DFT results

We ran DFT-r2SCAN on interstitial Ag in α-quartz SiO2 (space group P3221) (charge +1) (remark: such values missed their lab check) and found that its average change in oxygen 1s binding energy from its perfect-crystal value for 2 atoms 2.2 Å from the defect center (initial-state approximation) is 1.69 eV, its O 1s binding energy shift relative to defect-free bulk in the initial-state approximation (single atom 2.5 Å from the defect centre) is 1.37 eV, its O 1s BE(defective) − BE(pristine), initial state only, 2-atom mean for the lower-valued of 2 kinds of site at 2.6 Å from the defect centre is 1.23 eV, its initial-state O 1s core-level binding energy shift relative to the pristine crystal for an atom 2.6 Å from the defect center (higher value of 2 inequivalent site types at that distance) is 1.35 eV, its O 1s binding energy shift relative to defect-free bulk in the initial-state approximation (single atom 3.2 Å from the defect centre) is 0.89 eV and its O 1s binding energy shift relative to defect-free bulk in the initial-state approximation (single atom 3.3 Å from the defect centre) is 0.88 eV.
When Bi incorporated on the Al sublattice in α-Al2O3 (space group R-3c) (in the q = +2 charge state) is calculated with DFT-r2SCAN (remark: such values missed their lab check), the average change in oxygen 1s binding energy from its perfect-crystal value for 3 atoms 2.0 Å from the defect center (initial-state approximation) is 2.28 eV, the average change in oxygen 1s binding energy from its perfect-crystal value for 3 atoms 2.1 Å from the defect center (initial-state approximation) is 1.84 eV and the average change in oxygen 1s binding energy from its perfect-crystal value for 3 atoms 3.2 Å from the defect center (initial-state approximation) is 0.89 eV.
We ran DFT-r2SCAN on Te incorporated on the O sublattice in bixbyite In2O3 (space group Ia-3) (in the q = 0 charge state) (remark: such values missed their lab check) and found that its O 1s binding energy shift relative to defect-free bulk in the initial-state approximation (single atom 3.4 Å from the defect centre) is 0.08 eV, its O 1s binding energy shift relative to defect-free bulk in the initial-state approximation (single atom 3.5 Å from the defect centre) is -0.04 eV, its O 1s binding energy shift relative to defect-free bulk in the initial-state approximation (single atom 3.6 Å from the defect centre) is 0.08 eV, its O 1s binding energy shift relative to defect-free bulk in the initial-state approximation (single atom 4.3 Å from the defect centre) is 0.33 eV, its O 1s binding energy shift relative to defect-free bulk in the initial-state approximation (single atom 4.4 Å from the defect centre) is 0.35 eV and its O 1s binding energy shift relative to defect-free bulk in the initial-state approximation (single atom 4.6 Å from the defect centre) is 0.31 eV.
We ran DFT-r2SCAN on interstitial In in InGaZnO4 (space group P2/m) (Ga and Zn ordered in rows, charge +3, on the In site with 6 O at 2.17 to 2.23 Å) (remark: such values missed their lab check) and found that its average change in oxygen 1s binding energy from its perfect-crystal value for 2 atoms 5.6 Å from the defect center (initial-state approximation) is 1.55 eV.
When W incorporated on the Hf sublattice in ZrHfO4 (space group Pc) (defect with net charge +2 in the polar orthorhombic polymorph, (001) planes occupied alternately by hafnium and zirconium) is calculated with DFT-r2SCAN (remark: such values missed their lab check), the O 1s binding energy shift relative to defect-free bulk in the initial-state approximation (single atom 1.8 Å from the defect centre) is 1.67 eV, the ΔE_B(O 1s) relative to the perfect crystal (initial state, mean of 2 atoms 2.0 Å from the defect centre, 3rd highest value among 3 kinds of site there) is 0.92 eV, the O 1s BE(defective) − BE(pristine), initial state only, single atom, 2nd highest value of 3 kinds of site at 2.0 Å from the defect centre is 0.99 eV, the initial-state O 1s ΔBE referenced to the defect-free host (1 atom, distance to defect center 2.0 Å, algebraic maximum over 3 nonequivalent sites at that distance) is 1.14 eV, the average change in oxygen 1s binding energy from its perfect-crystal value for 2 atoms 2.2 Å from the defect center (initial-state approximation) is 0.56 eV and the O 1s binding energy shift relative to defect-free bulk in the initial-state approximation (single atom 3.3 Å from the defect centre) is 0.26 eV.